Computed values

1. Ba3Zn8 (Immm): DFT (r2SCAN) volume 25 Å³/atom
2. TmNiGe3 (Cmmm): r2SCAN+rVV10 volume 17 Å³/atom
3. triclinic PbCuAsO4 (P-1): r2SCAN+U volume 15 Å³/atom
4. orthorhombic Cs3AuSn4 (Pmmn): DFT (r2SCAN) volume 44 Å³/atom
5. AcPt4Hg (F-43m): revTPSS volume 19 Å³/atom
6. orthorhombic MnFeO(PO4) (Pnma): DFT (r2SCAN) volume 11 Å³/atom
7. monoclinic lithium trititanate (Li2Ti3O7) (P2_1/m): DFT (r2SCAN) volume 11 Å³/atom
8. BaAgSF (P4/nmm): DFT (r2SCAN) volume 21 Å³/atom
9. hexagonal Ti3Co2Ga3 (P6_3/mcm): DFT-PBEsol volume 14 Å³/atom
10. KBaMn4P4 (Cmmm): DFT (r2SCAN) volume 21 Å³/atom
11. MgGa2SiN4 (I-42m): DFT (r2SCAN) volume 11 Å³/atom
12. DyCo3NiC (P6/mmm): DFT (r2SCAN) volume 12 Å³/atom